DFT results

* PtAu3 (space group I4/mmm), (100) surface, 10.3 Å film: r2SCAN work function Φ 5.34 eV
* K2MgCoH6 (space group P-3m1), (11-20) surface, 5.7 Å film: PBEsol work function Φ 2.46 eV